Calculated properties

r²SCAN and r²SCAN+rVV10 run on AgGaTeSe (I212121) (remark: signs depend on the cell's orientation) finished: Pockels tensor component r41 (electronic part) = -4.25 pm/V, Pockels tensor component r52 (electronic part) = -4.24 pm/V, Pockels tensor component r63 (electronic part) = -4.22 pm/V
r²SCAN run on rubidium triborate (P212121) (remark: signs depend on the cell's orientation) finished: Pockels tensor component r52 (electronic part) = -0.06 pm/V, Pockels tensor component r63 (electronic part) = -0.06 pm/V, Pockels tensor component r41 (electronic part) = -0.06 pm/V